Simulation summary

Within r2SCAN meta-GGA, V2Ti2C3 (I4/mmm) is found to have a ρ_ab (phonon-limited, 300 K) of 35.01 uOhm cm, a phonon-induced electrical resistivity in the c direction at room temperature of 51.26 uOhm cm, an electron-phonon coupling constant λ of 0.701 and an electronic mean free path at room temperature of 2.608 nm.
Al3CoRu2 (P-3m1) was studied in GGA-PBEsol, where its ρ_ab (phonon-limited, 300 K) equals 10.04 uOhm cm, its phonon-induced electrical resistivity in the c direction at room temperature equals 10.15 uOhm cm, its electron-phonon coupling constant λ equals 0.248 and its electronic mean free path at room temperature equals 9.768 nm.
Within r2SCAN meta-GGA, Pt2RhSc (P4/mmm) (constrained to the ScRhAu2 lattice) is found to have a ρ_ab (phonon-limited, 300 K) of 17.32 uOhm cm, a phonon-induced electrical resistivity in the c direction at room temperature of 19.38 uOhm cm, an electron-phonon coupling constant λ of 0.464 and an electronic mean free path at room temperature of 5.297 nm.
InMg3 (P63/mmc) (constrained to the Ti3In lattice) was studied in GGA-PBEsol, where its ρ_ab (phonon-limited, 300 K) equals 5.895 uOhm cm, its phonon-induced electrical resistivity in the c direction at room temperature equals 6.021 uOhm cm, its electron-phonon coupling constant λ equals 0.282 and its electronic mean free path at room temperature equals 17.12 nm.
PtZnAg2 (P4mm) (on the lattice of PtAuAg2) was studied in GGA-PBEsol, where its ρ_ab (phonon-limited, 300 K) equals 4.728 uOhm cm, its phonon-induced electrical resistivity in the c direction at room temperature equals 4.621 uOhm cm, its electron-phonon coupling constant λ equals 0.218 and its electronic mean free path at room temperature equals 22.57 nm.
Within r2SCAN meta-GGA, ScTiP2 (I41/amd) is found to have a ρ_ab (phonon-limited, 300 K) of 35.07 uOhm cm, a phonon-induced electrical resistivity in the c direction at room temperature of 51.56 uOhm cm, an electron-phonon coupling constant λ of 0.447 and an electronic mean free path at room temperature of 4.129 nm.
Within GGA-PBEsol, NbHfTi2C4 (P4mm) (constrained to the Ti2TaNbC4 lattice) is found to have a ρ_ab (phonon-limited, 300 K) of 18.84 uOhm cm, a phonon-induced electrical resistivity in the c direction at room temperature of 15.05 uOhm cm, an electron-phonon coupling constant λ of 0.417 and an electronic mean free path at room temperature of 8.407 nm.
GaCuNiLa (R3m) was studied in r2SCAN meta-GGA, where its ρ_ab (phonon-limited, 300 K) equals 24.45 uOhm cm, its phonon-induced electrical resistivity in the c direction at room temperature equals 85.91 uOhm cm, its electron-phonon coupling constant λ equals 0.552 and its electronic mean free path at room temperature equals 4.509 nm.
Within r2SCAN meta-GGA, Zr4GaC2S (P-6m2) (remark: doubtful) is found to have a ρ_ab (phonon-limited, 300 K) of 20.88 uOhm cm.
Ga2Zn2MgBa (P-3m1) was studied in r2SCAN meta-GGA, where its ρ_ab (phonon-limited, 300 K) equals 24.42 uOhm cm, its phonon-induced electrical resistivity in the c direction at room temperature equals 50.32 uOhm cm, its electron-phonon coupling constant λ equals 0.596 and its electronic mean free path at room temperature equals 5.936 nm.
RhAuMg2 (P4/mmm) was studied in r2SCAN meta-GGA, where its ρ_ab (phonon-limited, 300 K) equals 6.021 uOhm cm, its phonon-induced electrical resistivity in the c direction at room temperature equals 6.638 uOhm cm, its electron-phonon coupling constant λ equals 0.136 and its electronic mean free path at room temperature equals 34.20 nm.
Within r2SCAN meta-GGA, InCu3Mg3 (R-3m) is found to have a ρ_ab (phonon-limited, 300 K) of 7.343 uOhm cm, a phonon-induced electrical resistivity in the c direction at room temperature of 11.38 uOhm cm, an electron-phonon coupling constant λ of 0.389 and an electronic mean free path at room temperature of 12.29 nm.
Sc2Y (R-3m) was studied in r2SCAN meta-GGA (remark: doubtful), where its ρ_ab (phonon-limited, 300 K) equals 100.9 uOhm cm, its phonon-induced electrical resistivity in the c direction at room temperature equals 113.3 uOhm cm, its electron-phonon coupling constant λ equals 0.737 and its electronic mean free path at room temperature equals 1.409 nm.
Within r2SCAN meta-GGA, InRu3Ti4 (P4/mmm) is found to have a ρ_ab (phonon-limited, 300 K) of 34.59 uOhm cm, a phonon-induced electrical resistivity in the c direction at room temperature of 34.37 uOhm cm, an electron-phonon coupling constant λ of 0.299 and an electronic mean free path at room temperature of 7.979 nm.
Within r2SCAN meta-GGA, NbNi6Ge (P-6m2) is found to have a ρ_ab (phonon-limited, 300 K) of 34.21 uOhm cm, a phonon-induced electrical resistivity in the c direction at room temperature of 10.76 uOhm cm, an electron-phonon coupling constant λ of 0.132 and an electronic mean free path at room temperature of 10.64 nm.
Within r2SCAN meta-GGA, Al3ZnSc2 (R-3m) is found to have a ρ_ab (phonon-limited, 300 K) of 20.20 uOhm cm, a phonon-induced electrical resistivity in the c direction at room temperature of 16.52 uOhm cm, an electron-phonon coupling constant λ of 0.298 and an electronic mean free path at room temperature of 7.098 nm.
NbTiZr2Ge2 (P-4m2) was studied in r2SCAN meta-GGA, where its ρ_ab (phonon-limited, 300 K) equals 28.59 uOhm cm, its phonon-induced electrical resistivity in the c direction at room temperature equals 52.99 uOhm cm, its electron-phonon coupling constant λ equals 0.345 and its electronic mean free path at room temperature equals 5.120 nm.
Within r2SCAN meta-GGA, HfCo2Si2 (I4/mmm) is found to have a ρ_ab (phonon-limited, 300 K) of 18.00 uOhm cm, a phonon-induced electrical resistivity in the c direction at room temperature of 7.426 uOhm cm, an electron-phonon coupling constant λ of 0.221 and an electronic mean free path at room temperature of 11.22 nm.
HfLaP2 (R-3m) (constrained to the SrHfP2 lattice) was studied in GGA-PBEsol, where its ρ_ab (phonon-limited, 300 K) equals 18.09 uOhm cm, its phonon-induced electrical resistivity in the c direction at room temperature equals 21.02 uOhm cm, its electron-phonon coupling constant λ equals 0.325 and its electronic mean free path at room temperature equals 8.403 nm.
Zn2Y3Sr (P4/mmm) was studied in r2SCAN meta-GGA, where its ρ_ab (phonon-limited, 300 K) equals 76.19 uOhm cm, its phonon-induced electrical resistivity in the c direction at room temperature equals 183.8 uOhm cm, its electron-phonon coupling constant λ equals 0.778 and its electronic mean free path at room temperature equals 1.835 nm.
LaLu2Zn (P4mm) was studied in r2SCAN meta-GGA, where its ρ_ab (phonon-limited, 300 K) equals 64.38 uOhm cm, its phonon-induced electrical resistivity in the c direction at room temperature equals 121.7 uOhm cm, its electron-phonon coupling constant λ equals 0.523 and its electronic mean free path at room temperature equals 2.713 nm.
Mg2Sc2Cu3Zn (P-4m2) (on the lattice of Mg2Sc2Au3Zn) was studied in r2SCAN meta-GGA, where its ρ_ab (phonon-limited, 300 K) equals 24.44 uOhm cm, its phonon-induced electrical resistivity in the c direction at room temperature equals 24.66 uOhm cm, its electron-phonon coupling constant λ equals 0.516 and its electronic mean free path at room temperature equals 4.829 nm.
Au2Pt3 (P-3m1) was studied in r2SCAN meta-GGA, where its ρ_ab (phonon-limited, 300 K) equals 10.37 uOhm cm, its phonon-induced electrical resistivity in the c direction at room temperature equals 13.63 uOhm cm, its electron-phonon coupling constant λ equals 0.445 and its electronic mean free path at room temperature equals 7.226 nm.
Al3CuRh2W2 (P4mm) was studied in r2SCAN meta-GGA, where its ρ_ab (phonon-limited, 300 K) equals 40.53 uOhm cm, its phonon-induced electrical resistivity in the c direction at room temperature equals 104.5 uOhm cm, its electron-phonon coupling constant λ equals 0.388 and its electronic mean free path at room temperature equals 4.006 nm.